With r²SCAN, we obtain for an O atom (bonded to 1 In and 3 Ga; 2.56 Å from the defect) at interstitial H (charge -1; as H on metal; nearest metals In at 1.8 Å, In at 1.8 Å, Ga at 2.7 Å, Ga at 3.1 Å and In at 3.2 Å) in InGaZnO4 in the amorphous state (remark: such values missed their lab check; a learned potential made the glass; usually not the lowest form at this charge) a ¹⁷O quadrupole coupling constant (C_Q) of 1.90 MHz and a ηQ of 0.86.
With r²SCAN with half a core hole, we obtain for an O atom (neighbours Zn at 1.97 Å (which has 4 O), Zn at 2.06 Å (5 O), In at 2.09 Å (6 O)) in amorphous InGaZnO_x (In/Ga/Zn molar ratio 5/1/6) (pristine, quenched model 3, 1 eV broadening, energies calibrated against the measured ZnO peak) (remark: not checked against measurements; a learned potential made the glass) a X-ray absorption cross-section σ at O K-edge peak 1 of 5 of 0.92 Mb, a peak absorption cross section at the oxygen K edge (2nd peak out of 5) of 1.13 Mb, an O K-edge XAS peak height (absolute cross section, 3rd of 5 peaks) of 0.82 Mb, an O K-edge absorption cross section at the 4th of 5 peaks of 0.58 Mb and an O K-edge absorption cross section at the 5th of 5 peaks of 0.43 Mb.